When the (10-10) surface plane of hexagonal InPt2Gd (P6_3/mmc, No. 194) (7.9 Å film) is calculated with r²SCAN, the magnetization M is 1.82 μB/atom.